formula; symmetry; functional; atomic volume [Å³/atom]
rhombohedral Sc4IrNi2; #166; PBEsol; 17.4
triclinic Fe4As4TeSe3; #1; r²SCAN; 16.4
monoclinic W2SiN; #3; r2SCAN-L; 13.0
tetragonal BaCa3Mg4Bi8; #107; PBEsol; 30.0
orthorhombic Ba2Sr2HfTiS8; #38; HSE06; 25.4
AlNbO4; C2/c; SevenNet-0 (machine-learned potential); 9.8
monoclinic ScSeS; #4; r²SCAN; 20.9
RuN2; Pnnm; MACE-MPA-0 (machine-learned potential); 9.4
orthorhombic CoNi3Cu2; #31; PBEsol; 10.7
triclinic SnGeSi2O8; #1; PBEsol; 16.1
tetragonal FePt5; #123; PET-OMat-S (machine-learned potential); 15.1
tetragonal RuCo2PtSi2; #99; PBEsol; 11.8